{"formula": "missing Rh atom in the fcc Rh(100) surface", "case": "ideal bulk termination", "xc": "r2SCAN", "remark": "not checked against measurements; may include the magnetism of the slab's underside; uses lower magnetic states in which it wasn't relaxed", "attempt frequency (Vineyard) [THz]": 92, "abs(ν_imag) at the saddle point [THz]": 1.8}
{"formula": "hafnium adatom on the aluminum-terminated (112) face of D022-type Al₃Hf", "case": "top atoms rearranged into the most stable geometry found in the bulk-terminated surface cell", "xc": "r2SCAN", "remark": "not checked against measurements; its lowest form is Hf on Al's site plus Al adatom; a lower path may exist; no saddle was resolved above the path's highest minimum; the saddle point is unconfirmed; uses lower magnetic states in which it wasn't relaxed", "attempt frequency ν_0 (Vineyard) along [111̄] [THz]": 39, "modulus of the imaginary normal-mode frequency at the saddle-point configuration, jump along [111̄] [THz]": 0.9}
{"formula": "single Al adatom on the Lu-terminated (100) surface of C15-Al₂Lu", "case": "lowest-energy termination, no surface reconstruction", "xc": "r2SCAN", "remark": "not checked against measurements; uses lower magnetic states in which it wasn't relaxed; this ideal face wouldn't be stable in equilibrium", "Vineyard attempt frequency (along the slower of two perpendicular surface axes) [THz]": 46, "magnitude of the saddle's imaginary frequency (along the slower of two perpendicular surface axes) [THz]": 2.7}
{"formula": "the Al vacancy on Al/Cu-terminated D513 Cu2Al3(11-20)", "case": "ideal cut", "xc": "r2SCAN", "remark": "not checked against measurements; this ideal face wouldn't be stable in equilibrium", "Vineyard attempt frequency across [001] [THz]": 180, "TS imaginary frequency, magnitude, across [001] [THz]": 3.1}
{"formula": "Al adatom on Al/Y-terminated D019 Al3Y(10-10)", "case": "lowest-energy termination, no surface reconstruction", "xc": "r2SCAN", "remark": "not checked against measurements", "attempt frequency ν_0 (Vineyard) along [001] [THz]": 2.5, "modulus of the imaginary normal-mode frequency at the saddle-point configuration, jump along [001] [THz]": 2.5}
{"formula": "Ni vacancy on Si-terminated fluorite NiSi2(311)", "case": "lowest-energy termination, no surface reconstruction", "xc": "r2SCAN", "remark": "not checked against measurements; its lowest form is Si vacancy plus Si on Ni's site; a lower path may exist; a lower form of the defect may exist; may depend on the cell's size; this ideal face wouldn't be stable in equilibrium", "attempt frequency ν_0 (Vineyard) along [01̄1] [THz]": 410, "modulus of the imaginary normal-mode frequency at the saddle-point configuration, jump along [01̄1] [THz]": 2.7}
{"formula": "Si(ads) on the CsCl-type RuSi(110) surface (Ru/Si termination)", "case": "ideal bulk termination", "xc": "r2SCAN", "remark": "not checked against measurements", "Vineyard attempt frequency across [001] [THz]": 3.1, "TS imaginary frequency, magnitude, across [001] [THz]": 2.6}
{"formula": "vacant Rh site at the Si-terminated (001) facet of RhSi (structure type MnP)", "case": "lowest-energy termination, no surface reconstruction", "xc": "r2SCAN", "remark": "not checked against measurements; a lower path may exist; may depend on the cell's size; this ideal face wouldn't be stable in equilibrium", "Vineyard attempt frequency across [010] [THz]": 5.5, "TS imaginary frequency, magnitude, across [010] [THz]": 3.8}
{"formula": "extra Sc atom adsorbed on the terminating Sc/Si layer of CrB-type ScSi(001)", "case": "ideal bulk termination", "xc": "r2SCAN", "remark": "not checked against measurements; may include the magnetism of the slab's underside; uses lower magnetic states in which it wasn't relaxed", "attempt frequency ν_0 (Vineyard) along [100] [THz]": 23, "modulus of the imaginary normal-mode frequency at the saddle-point configuration, jump along [100] [THz]": 0.9}
{"formula": "the Al vacancy on Al-terminated D513 Ni2Al3(10-10)", "case": "ideal cut, lowest-energy termination", "xc": "r2SCAN", "remark": "not checked against measurements", "Vineyard attempt frequency across [010] [THz]": 230, "TS imaginary frequency, magnitude, across [010] [THz]": 0.9}
{"formula": "the Ru vacancy on Al-terminated Os2Al3-type Ru2Al3(001)", "case": "ideal cut, lowest-energy termination", "xc": "r2SCAN", "remark": "not checked against measurements; uses lower magnetic states in which it wasn't relaxed", "attempt frequency (Vineyard) [THz]": 65, "abs(ν_imag) at the saddle point [THz]": 3.3}
{"formula": "Si monovacancy on the Si termination of CrB-type ZrSi(010)", "case": "lowest-energy termination, no surface reconstruction", "xc": "r2SCAN", "remark": "not checked against measurements", "attempt frequency ν_0 (Vineyard) along [001] [THz]": 3.5, "modulus of the imaginary normal-mode frequency at the saddle-point configuration, jump along [001] [THz]": 3.7}
{"formula": "the Cu vacancy on Al-terminated C2/m CuAl(110)", "case": "ideal cut, lowest-energy termination, cell with β = 125°", "xc": "r2SCAN", "remark": "not checked against measurements; its lowest form is Al vacancy plus Al on Cu's site; a lower path may exist; a lower form of the defect may exist; may depend on the cell's size; this ideal face wouldn't be stable in equilibrium; the path runs obliquely to this direction", "Vineyard attempt frequency across [11̄0] [THz]": 110, "TS imaginary frequency, magnitude, across [11̄0] [THz]": 1.0}
{"formula": "surface Si vacancy on Si/Ti-terminated TiSi(010) (FeB structure)", "case": "ideal bulk termination", "xc": "r2SCAN", "remark": "not checked against measurements; uses lower magnetic states in which it wasn't relaxed; this ideal face wouldn't be stable in equilibrium", "attempt frequency ν_0 (Vineyard) along [001] [THz]": 32, "modulus of the imaginary normal-mode frequency at the saddle-point configuration, jump along [001] [THz]": 3.6}
{"formula": "the Zr adatom on Al-terminated L12 Al3Zr(110)", "case": "ideal cut, lowest-energy termination", "xc": "r2SCAN", "remark": "not checked against measurements; uses lower magnetic states in which it wasn't relaxed", "attempt frequency ν_0 (Vineyard) along [001] [THz]": 94, "modulus of the imaginary normal-mode frequency at the saddle-point configuration, jump along [001] [THz]": 2.2}
{"formula": "the Cu vacancy on fcc Cu(110)", "case": "ideal cut", "xc": "r2SCAN", "remark": "not checked against measurements", "Vineyard attempt frequency across [1̄10] [THz]": 24, "TS imaginary frequency, magnitude, across [1̄10] [THz]": 1.5}